hexagonal CoRuTa [P6₃/mmc, #194] | DFT-HSE06 | density of electronic states g(E) within roughly 0.2 eV on either side of the Fermi level 0.403 states/eV per atom
(1 0 0) orthorhombic CMoN₂Nb₃ surface [Immm, #71], 4.4 Å film | WC (remark: doubtful) | density of electronic states g(E) within roughly 0.2 eV on either side of the Fermi level 0.501 states/eV per atom
(1 1 0) cubic CuPdScSn surface [F4̄3m, #216], 9.1 Å film | DFT-HSE06 | density of electronic states g(E) within roughly 0.2 eV on either side of the Fermi level 0.267 states/eV per atom
(0001) trigonal In₃Ir₂ surface [P3̄m1, #164], 22.0 Å film | DFT (LDA) | density of electronic states g(E) within roughly 0.2 eV on either side of the Fermi level 0.558 states/eV per atom
PdNiCu2 [R-3m], (11-20) surface, 6.5 Å film | v2-sregTM | density of electronic states g(E) within roughly 0.2 eV on either side of the Fermi level 0.868 states/eV per atom | near-EF spin polarization -42.52 % | largest local magnetic moment (spin contribution) 0.650 Bohr magnetons
(0001) hexagonal Ca₃Mg₄ surface [P6₃/m, #176], 8.2 Å film | DFT (LDA) | density of electronic states g(E) within roughly 0.2 eV on either side of the Fermi level 0.936 states/eV per atom
(0 0 1) orthorhombic Ge₃Pd₂ surface [Pnma, #62], 12.6 Å film | r2SCAN+SOC | density of electronic states g(E) within roughly 0.2 eV on either side of the Fermi level 0.303 states/eV per atom
(1 1 0) tetragonal Co₄Ti₃V surface [P4/mmm, #123], 4.1 Å film | DFT-PBEsol | density of electronic states g(E) within roughly 0.2 eV on either side of the Fermi level 0.987 states/eV per atom | largest local magnetic moment (spin contribution) 0.000 Bohr magnetons
Al₃CoNi₂Zr₃, (101̄0) thin film, about 12 Å thick (on the ordered crystal's own axes), with Pt for the outermost Ni | DFT-HSE06 | density of electronic states g(E) within roughly 0.2 eV on either side of the Fermi level 0.522 states/eV per atom
Cu₂IrMg₄, (0001) thin film, about 14 Å thick (on the ordered crystal's own axes), with Al for the outermost Mg | optB88-vdW | density of electronic states g(E) within roughly 0.2 eV on either side of the Fermi level 0.447 states/eV per atom
Pd6SnTe2 [I4mm], (100) surface, 4.0 Å film | HSE12s | density of electronic states g(E) within roughly 0.2 eV on either side of the Fermi level 0.365 states/eV per atom
(1 0 0) tetragonal Nb₇Ru surface [I4/mmm, #139], 9.1 Å film | DFT-HSE06 | density of electronic states g(E) within roughly 0.2 eV on either side of the Fermi level 0.743 states/eV per atom
(1 0 0) orthorhombic Sb₄Se₃Te₃ surface [Immm, #71], 8.5 Å film | DFT-HSE06 (remark: doubtful) | density of electronic states g(E) within roughly 0.2 eV on either side of the Fermi level 0.291 states/eV per atom
(3 1 1) cubic GaSc₃ surface [Pm3̄m, #221], 7.8 Å film | HSE12s | density of electronic states g(E) within roughly 0.2 eV on either side of the Fermi level 1.015 states/eV per atom
(1 0 0) tetragonal Ge₂ScY₂ surface [P4/mbm, #127], 3.6 Å film | DFT-r2SCAN | density of electronic states g(E) within roughly 0.2 eV on either side of the Fermi level 1.451 states/eV per atom
tetragonal Mg₅Zn₄ [I4/mmm, #139] | DFT-PBEsol | density of electronic states g(E) within roughly 0.2 eV on either side of the Fermi level 0.371 states/eV per atom